Simulation summary

| Crystal | Space group | Case | Method | Remark | Result |
|---|---|---|---|---|---|
| hexagonal niobium nitride | P-6m2 | Na diffusion via vacancies, on the Nb sublattice, in a pair with one Nb vacancy | optB86b-vdW on r²SCAN geometries | not checked against measurements; a structure wasn't relaxed in its final electronic state | binding energy of the solute–vacancy pair (positive values mean binding) 0.64 eV |
| third intermediate in the aqueous cleavage of the Si-O bond of Si(NH2)2(OH)-OSiH3 (a cluster model of silicon oxynitride) by HO2⁻ (keeping its O-O bond) | - | 3 further explicit waters, etchant at 1 mol/L, associative path; at this point: adduct | B3LYP-D4/C-PCM | - | Si–O(leaving group) distance 1.760 Å |
| bixbyite indium oxide | Ia-3 | Zn substitutional on In next to interstitial F, charge -1, spin 1/2, on the In site with 6 O at a mean 2.18 Å, about C1 symmetry, nucleus: Zn with 6 O at 2.01 to 2.28 Å, part of the defect, 2.01 Å from the atom with the most spin | PBEsol on HSE06 geometries | - | ⁶⁷Zn quadrupolar coupling constant C_Q -16.8 MHz; atomic spin population (Voronoi partitioning) 0.015 electrons |
| the aqueous equilibrium [Pt(C2H3N3)(H2O)3]²⁺ + C2H3N3 ⇌ [Pt(C2H3N3)2(H2O)2]²⁺ + H2O | - | ligand, in any protonation state: 1,2,4-triazole | ωB97M-V/C-PCM//B3LYP-D4 with no outer waters | the same calculation in ωB97M-V/SMD missed its lab check | decadic logarithm of the complexation constant at 25 °C 13.2 |
| CH₄ on hydroxylated SrO-terminated tetragonal SrTiO₃(001) with 3.3 μ2-OH (Sr–OH–Sr) and 3.3 lattice OH per nm² | - | 0.83 intact molecules per nm² | r²SCAN+rVV10 | not checked against measurements; the real surface's reconstruction is left out; the surface is metastable, as it has a lower form | adsorption energy (negative if bound) -0.25 eV |
| hexagonal lanthanum oxide | - | Zr substitutional on La next to interstitial H, charge 0, C1 but nearly Cs symmetry, local vibrational mode: the 2nd highest of 5 | r2SCAN | the structure may be metastable in r2SCAN | harmonic frequency shift on replacing the defect's hydrogen with deuterium -245.0 1/cm; ν(H)/ν(D) (harmonic, H → D at the defect) 1.357 |
| interstitial H near the Ge(001)/Al₂O₃ interface | - | 0.7 Å into the amorphous Al2O3 from interface 1, the upper (001) face of Ge against Al2O3, bonded to 1 O at charge +1, bonded to 1 O at charge -1 | HISS | one site in one model; one charge is only metastable; includes a wider rearrangement of the stack; the H stays a proton, with its electrons on the stack's own atoms; its depth differs with its charge; the same calculation in HSE06 missed its lab check | +1/0 CTL with respect to the VBM of Ge 2.25 eV; 0/-1 CTL with respect to the VBM of Ge -1.09 eV |
| B on C's site with added H near the interface of SiO2 on the polar faces of 4H-SiC | - | 6.4 Å into the 4H-SiC from interface 1, the Si face, (0001), of 4H-SiC against SiO2 | HSE06 | one site in one model; not checked against measurements | passivation energy (negative if exothermic) relative to molecular H₂, for E_F at the 4H-SiC mid-gap 0.53 eV |
| TiN/o-Hf₀.₅Zr₀.₅O₂/TiN stack in short circuit ((001)-oriented Pca2_1 film, Ti-terminated (111) electrodes) | - | 8 cation planes thick, ordered alloy, rock-salt TiN strained to fit the film, single domain, polarization counted from cubic fluorite, with Si in place of all the outermost cations at its top interface, polarized away from the top interface | TASK on r²SCAN+rVV10 geometries | the same calculation in HSE06 missed its lab check; an interface reacted; the film became distorted at an interface | Schottky barrier for electrons Φ_Bn (P away from the contact) 1.77 eV; electron barrier height for polarization directed toward the interface 0.47 eV; hole injection barrier at the electrode from which the polarization points away 3.57 eV; Schottky barrier for holes Φ_Bp (P toward the contact) 4.87 eV |
| (101) surface of α-cristobalite SiO₂ with 4.9 Q³ silanols/nm² | - | band of the Hf-O stretch of OH bonded to Hf (mixed with the motion of the slab's own bonds; the highest in wavenumber of 3 such; one mode per cell) at the reacting site before the step Hf-O-H* + TiCl4 → Hf-O-TiCl3* + HCl (earlier: HfCl4 binds at O-H and loses Cl as HCl, then H2O replaces the grafted group's Cl with OH, releasing HCl (three times)), cell covering 1.6 square nanometres | rev-vdW-DF2 | not checked against measurements; less sure, as it couples to atoms that were held | absolute IR intensity A per cell (E-field perpendicular to the surface) 36 km/mol |
| bare Ru(0001) | - | C atom (bonded to 3 H and C) of intact adsorbed BuPO3H2, coverage 0.63 per nm² | r²SCAN ΔSCF on r²SCAN+rVV10 geometries | its lab check passed, but had no case like this | C 1s core-level binding energy relative to E_F (calibrated against one experimental peak) 284.29 eV |
| Ga-N bond breaking by HF(aq) plus H₃O⁺(aq) in GaN modeled as a Ga(OH)F(H₂O)-NHGa(OH)₂(H₂O) cluster | - | extra explicit H2O: 3, etchant: 1 mol/L, preassociated, pathway: metal binds incoming ligand first | r²SCAN-D4/SMD//B3LYP-D4 | this method missed its lab check; the change with temperature is unreliable; the metal has fewer neighbors than in many solids, so may react far more easily than its film; the metal may hold too few waters; ωB97M-V's barriers on metals are below measured ones; forms with a further bridge, which can be much lower, were left out | per-bond log10 TST rate (rate in s⁻¹) for 1 M preassociated etchant at T = 80 °C 1.9 |
| RhSi | Pnma | interstitial Ar, another low site, Ar takes a site of Si and pushes that atom out, Ar next to 6 Rh and 1 Si, host Si displaced off the lattice sites, 0.51 Å from the nearest ideal Si site | r2SCAN | rough, from a coarse k-mesh | defect relaxation volume 25.4 Å^3 |
| orthorhombic titanium disilicide | Cmcm | C diffusing interstitially | r2SCAN | not checked against measurements | classical energy barrier to three-dimensional migration (no ZPE) 1.98 eV; migration energy for three-dimensional diffusion including zero-point energy 1.93 eV |
| bilayer of GaSe-type GaInS2 (S-Ga-In-S from the bottom) on ZrS2 in AbC CaaC stacking | - | stacking listed bottom to top, anions in uppercase, layers strained to a common in-plane lattice constant | optB86b-vdW | not checked against measurements | energy relative to AbC AbbA stacking 78.15 meV per unit cell; vertical separation between the closest atomic planes of neighboring layers 3.582 Å; potential step (top vacuum minus bottom vacuum) -244.9 mV |
| 4H-silicon carbide | - | Al substitutional on Si next to a P substitutional on Si, 4H polytype, charge 0, on the Si site with 4 C at 1.88 to 1.89 Å, atom: P with 4 C at 1.77 to 1.83 Å, part of the defect | HSE06 ΔSCF on r²SCAN geometries | such values missed their lab check, which had only other elements | P 2p core-level shift with respect to P_Si in the +1 charge state -0.49 eV |